diffusion of the pair of substitutional Pd and a vacancy on Al sites along the Σ5 (210)[001] symmetric tilt grain boundary in L12 Al3Sc; RPBE (remark: not checked against measurements); migration barrier (along [001]) 1.10 eV; migration barrier (along [1-20]) 1.79 eV; migration barrier in the easiest direction minus the bulk's -0.11 eV; migration barrier in the easiest direction minus the bulk's, plus the segregation energy -1.65 eV
NH$_{3}$_ad → NH$_{2}$_ad + H_ad on the (010) facet of ScSi terminated by both Sc and Si (axis lengths c < a < b); r2SCAN+rVV10//rev-vdW-DF2 (remark: the same calculation in rev-vdW-DF2 missed its lab check); activation barrier from the adsorbed reactant 1.15 eV; energy of the transition state relative to the gas-phase reactant 0.06 eV
bare Si$_{0.5}$Ge$_{0.5}$(100)-p(2×2) with asymmetric dimers, one impact of a neutral 25 eV Ar atom, incident along the normal, aimed at a point 0.1 Å from the highest atom, which is Ge, on a line that passes 0.09 Å from Ge at the top and 1.84 Å from Ge 1.7 Å below the top, slab at 0 K; r2SCAN+rVV10 on r2SCAN geometries (remark: not checked against measurements; a longer run might end differently; one trajectory, not a mean); lasting energy change (of the relaxed slab and whatever left it, at rest, over the untouched slab and the free projectile) 3.40 eV
reaction Rh(EtCp)(chd)* + O* → Rh(cyclo[C(CHCH3)CHCHCHCH])(chd)* + OH* on Rh(111), chd: 1,3-cyclohexadiene; harmonic transition-state theory on optB88-vdW//rev-vdW-DF2 (remark: the same calculation in rev-vdW-DF2 missed its lab check on barriers; an adsorbate's ring lies on the surface, and has nearly left its metal); log10 of the backward rate constant in s⁻¹ (300 °C, per site at unit coverages) -10.4
Ir(111), with a quarter layer of O in fcc hollows (2×2), surface Ir atom (bonded to O and 9 Ir, and to Ti of the adsorbate; 1.2 Å below the adsorbate-free surface's top heavy atom; one of 2 alike) beside reacted TiI4 (split into I3Ti (on Ir and O) and I (on Ir)), coverage 0.98 per nm²; RPBE ΔSCF on r2SCAN+rVV10 geometries (remark: its lab check passed, but had no case like this; other products may be lower); core-level Ir 4f7/2 binding energy (from the Fermi level, calibrated to one measured line) 60.64 eV; core-level Ir 4f7/2 binding-energy shift (relative to the substrate's own line) -0.17 eV
rhombohedral Bi$_{2}$Te$_{3}$ (space group #166), point defect $\mathrm{Fe_{i}}$; DD-RSH-CAM (remark: this charge state isn't settled); distance from the Fe atom to its nearest neighbour, Te (charge +2) 2.87 Å
reaction Ru(cymene)(chd)* → Ru(cymene)* + chd* on Ru(0001) precovered with 10.1 H per nm², 1.59 nm² cell, chd: 1,3-cyclohexadiene, cymene: p-cymene; harmonic transition-state theory on rev-vdW-DF2 (remark: this method missed its lab check on clean surfaces' barriers; the layer rearranges into a higher form than its reference, and a lower one may exist; the search may have missed a lower arrangement of the layer; the path may rise further; only an estimate, as no saddle converged; may be too fast, as any rise to the separated fragments isn't counted); log10 of the forward rate constant in s⁻¹ (200 °C) 1.8; log10 of the forward rate constant in s⁻¹ (300 °C) 3.8; log10 of the forward rate constant in s⁻¹ (400 °C) 5.2
HfSiO4 (space group I41/amd), Si on Hf's site next to Si on Hf's site, charge -1, spin 1/2, about C1 symmetry, nucleus: Si with 4 O at 1.60 to 1.68 Å, part of the defect, 2.89 Å from the atom with the most spin; HSE (remark: this charge is never the stable one; the isotropic part lacks core polarization); principal ²⁹Si hyperfine value (smallest in size) 3.47 MHz; principal ²⁹Si hyperfine value (middle in size) 8.83 MHz; principal ²⁹Si hyperfine value (largest in size) 8.97 MHz